Simulation summary

gaseous AlI2 by PBE0-D3(BJ) -> distance from the central Al to the ligand I atom 2.493 Å, partial charge on the central Al from IAO population analysis 0.34 e, QTAIM atomic charge q(Al) at the central atom 1.42 e